formula; space group; theory; result
B3 MgSe; -; r2SCAN+rVV10, for one domain at 0 K; magnitude of the longitudinal piezoelectric coefficient d33 along c 0.0 pC/N
Cs2F6Sn; No. 164; DFT-HSE06; "ε∞ 2.10; minimum optical phonon frequency at q = 0 47 cm-1; top of the phonon spectrum at Γ with the LO–TO correction applied 575 cm-1"
CaNi2Pt3; No. 191; DFT-r2SCAN; "density 12.54 g/cm^3; ΔE vs. competing phases 63 meV/atom; atomization energy per atom 5.24 eV atom⁻¹; electronic DOS g(EF) 0.58 per eV per atom"
As2Ge3Te6; No. 166; DFT-HSE06; calculated Eg 0.39 eV